Simulation summary

## magnesium oxide, Cu_Mg center, charge +1, spin 1, about Oh symmetry, nucleus: Mg with 6 O at 2.07 to 2.21 Å, 4.24 Å from the atom with the most spin, mean of 6 alike
HSE06 results
remark: the isotropic part lacks core polarization
principal value of A(²⁵Mg) with the lowest magnitude: -0.17 MHz
²⁵Mg principal hyperfine coupling constant of intermediate magnitude: -0.17 MHz
²⁵Mg principal hyperfine coupling constant of largest magnitude: -0.74 MHz

## 4H-SiC in P63mc, Al on Si's site next to Mg on Si's site, 4H polytype, charge 0, spin 3/2, on the hexagonal site of Si and the quasi-cubic site of Si, about Cs symmetry, nucleus: Mg with 4 C at 2.10 to 2.13 Å, part of the defect, 2.1 Å from the atom with the most spin
HSE06 results
remark: the isotropic part lacks core polarization
principal value of A(²⁵Mg) with the lowest magnitude: 9.11 MHz
²⁵Mg principal hyperfine coupling constant of intermediate magnitude: 10.1 MHz
²⁵Mg principal hyperfine coupling constant of largest magnitude: 10.4 MHz